When an In atom (neighbours O at 2.06, 2.08, 2.14, 2.22 and 2.34 Å; nearest metal Ga at 3.03 Å; 4.93 Å from the defect) at an O vacancy holding one H (charge 0; as H on metal; the missing O was bonded to 2 In and 1 Zn; nearest metals In at 1.9 Å, In at 2.1 Å, Zn at 2.1 Å, Ga at 3.3 Å and Zn at 3.4 Å) in amorphous InGaZnO4 (cooled at 3 K/ps) is calculated with LAK on r2SCAN geometries (remark: a learned potential made the glass; it may ionize in a larger cell; this form is never the stable one in HSE06), the s-projected atomic spin population (PAW sphere) is 0.005 electrons, the p-electron spin moment of the atom within its PAW sphere is 0.001 electrons and the local d spin magnetization in the PAW sphere is 0.000 electrons.
When an H atom (neighbours Ga at 1.55 Å (which has 4 O); nearest O at 2.52 and 2.56 Å) at an O vacancy with one H 3.0 Å away (charge 0; as H on metal; the missing O was bonded to 3 Ga; the metals nearest to the vacant site are Ga at 1.2 Å, Ga at 1.8 Å, Ga at 2.5 Å, Ga at 3.1 Å and Ga at 3.2 Å) in Ga$_{2}$O$_{3}$ with an amorphous structure is calculated with r²SCAN (remark: a learned potential made the glass; this form is never the stable one in HSE06), the s-projected atomic spin population (PAW sphere) is 0.005 electrons.
We ran LAK on r2SCAN geometries on an O atom (neighbours Ga at 1.86 Å (which has 3 O), Ga at 1.87 Å (4 O), Ga at 2.33 Å (5 O); 3.0 Å from the defect) at an O vacancy with one H 3.7 Å away (charge 0; as H on metal; the missing O was bonded to 3 Ga; the metals nearest to the vacant site are Ga at 1.7 Å, In at 2.2 Å, In at 2.3 Å, In at 3.0 Å and Ga at 3.4 Å) in amorphous In-Ga oxide (In:Ga = 1:2) (remark: a learned potential made the glass; this form is never the stable one in HSE06) and found that its s-projected atomic spin population (PAW sphere) is 0.002 electrons and its p-electron spin moment of the atom within its PAW sphere is 0.038 electrons.
We ran LAK on r2SCAN geometries on an O atom (neighbours Ga at 1.92 Å (which has 5 O), Zn at 1.96 Å (4 O), In at 2.09 Å (4 O); 2.94 Å from the defect) at an O vacancy with one H 3.5 Å away (charge 0; as H on metal; the missing O was bonded to 3 In; the metals nearest to the vacant site are In at 2.0 Å, In at 2.3 Å, In at 2.5 Å, In at 2.8 Å and Zn at 3.4 Å) in a-In–Ga–Zn–O with cation ratio In:Ga:Zn = 5:1:6 (remark: a learned potential made the glass; it may ionize in a larger cell; this form is never the stable one in HSE06) and found that its s-projected atomic spin population (PAW sphere) is 0.004 electrons and its p-electron spin moment of the atom within its PAW sphere is 0.046 electrons.
When an H atom (neighbours Zn at 1.74 Å (which has 3 O), In at 1.93 Å (5 O); nearest O at 2.46 and 2.49 Å) at an O vacancy holding one H (charge 0; as H on metal; the missing O was bonded to 2 In and 1 Zn; nearest metals In at 1.9 Å, Zn at 2.0 Å, In at 2.5 Å, Ga at 3.3 Å and In at 3.5 Å) in a-In–Ga–Zn–O with cation ratio In:Ga:Zn = 3:1:1 is calculated with r²SCAN (remark: a learned potential made the glass; it may ionize in a larger cell; this form is never the stable one in HSE06), the s-projected atomic spin population (PAW sphere) is 0.021 electrons.
We ran LAK on r2SCAN geometries on a Ga atom (neighbours O at 1.81, 1.86, 1.86 and 1.88 Å; nearest metal Ga at 3.00 Å; 4.4 Å from the defect) at an O vacancy (charge +1; the missing O was bonded to 2 Ga and 1 Zn; nearest metals Ga at 1.7 Å, Ga at 2.5 Å, Zn at 2.6 Å, Ga at 2.9 Å and Ga at 3.5 Å) in amorphous In-Ga-Zn oxide (In:Ga:Zn = 1:4:1) (remark: a learned potential made the glass; it may ionize in a larger cell; this form is never the stable one in HSE06) and found that its s-projected atomic spin population (PAW sphere) is 0.010 electrons, its p-electron spin moment of the atom within its PAW sphere is 0.007 electrons and its local d spin magnetization in the PAW sphere is 0.001 electrons.
When an O atom (neighbours Ga at 1.84 Å (which has 3 O), Zn at 1.88 Å (4 O), In at 2.04 Å (6 O); 3.01 Å from the defect) at an O vacancy holding one H (charge 0; as H on metal; the missing O was bonded to 2 Ga and 1 Zn; nearest metals Zn at 1.7 Å, Ga at 1.9 Å, Ga at 1.9 Å, Ga at 3.1 Å and Zn at 3.3 Å) in a-In–Ga–Zn–O with cation ratio In:Ga:Zn = 1:2:1 is calculated with LAK on r2SCAN geometries (remark: a learned potential made the glass; it may ionize in a larger cell; this form is never the stable one in HSE06), the s-projected atomic spin population (PAW sphere) is 0.009 electrons and the p-electron spin moment of the atom within its PAW sphere is 0.045 electrons.
We ran r²SCAN on an In atom (neighbours O at 2.06, 2.11, 2.16, 2.18 and 2.26 Å; nearest metal In at 3.15 Å; 5.34 Å from the defect) at an O vacancy holding one H (charge 0; as H on metal; the missing O was bonded to 2 In and 1 Zn; nearest metals Zn at 1.8 Å, In at 1.8 Å, In at 3.3 Å, Ga at 3.5 Å and In at 3.5 Å) in a-In–Ga–Zn–O with cation ratio In:Ga:Zn = 4:2:3 (remark: a learned potential made the glass; it may ionize in a larger cell; this form is never the stable one in HSE06) and found that its s-projected atomic spin population (PAW sphere) is 0.003 electrons, its p-electron spin moment of the atom within its PAW sphere is 0.001 electrons and its local d spin magnetization in the PAW sphere is 0.000 electrons.